First-principles data

GaMe3 adsorbed on Si(100)-(2×1), with one F on each dimer atom, coverage 0.85 per nm², intact / HSE06-D3//r²SCAN+rVV10 (remark: not checked against measurements; at best metastable, as a reacted form is lower in r2SCAN+rVV10) / ΔE_ads (negative means binding): -0.45 eV
SiHCl3 on the (321) surface of molybdenum / r²SCAN+rVV10//rev-vdW-DF2 (remark: the same calculation in rev-vdW-DF2 missed its lab check; some starts fell apart, so it may be short-lived) / binding energy to the surface (negative if bound): -0.99 eV / E_form (ref. HCl(g), SiH4(g), H2(g)): -3.53 eV
SiH3(NMe2) adsorbed on a free monolayer of WSe2, coverage 0.66 per nm², intact / RPBE-D3//r²SCAN+rVV10 (remark: not checked against measurements) / ΔE_ads (negative means binding): -0.52 eV
GeH4 adsorbed on bare α-Al2O3(0001), coverage 0.73 per nm², intact / r²SCAN+rVV10 (remark: not checked against measurements) / ΔE_ads (negative means binding): -0.53 eV
CH3CH(CH3)OH* on Al-terminated Al3Ti(110) / r²SCAN+rVV10//rev-vdW-DF2 (remark: the same calculation in rev-vdW-DF2 missed its lab check) / binding energy to the surface (negative if bound): -0.92 eV / E_form (ref. CH4(g), H2O(g), H2(g)): 1.45 eV
MoO2Cl2 adsorbed on hydroxylated wurtzite ZnO(10-10), with 3.0 terminal OH, 3.0 bridging OH and 3.0 H2O per nm², coverage 0.75 per nm², intact / rev-vdW-DF2//r²SCAN+rVV10 (remark: not checked against measurements; at best metastable, as a reacted form is lower in r2SCAN+rVV10; a bond of the surface opens) / ΔE_ads (negative means binding): -1.02 eV
Hf(NMe2)4 adsorbed on bare bixbyite In2O3(111), coverage 0.56 per nm², intact / RPBE-D3//r²SCAN+rVV10 (remark: not checked against measurements) / ΔE_ads (negative means binding): -2.48 eV
I2 on Al-terminated γ-TiAl(110) / r²SCAN+rVV10//rev-vdW-DF2 (remark: the same calculation in rev-vdW-DF2 missed its lab check; the slab's lower magnetic state isn't used) / binding energy to the surface (negative if bound): -1.33 eV / E_form using HI gas and H2 gas as references: -1.23 eV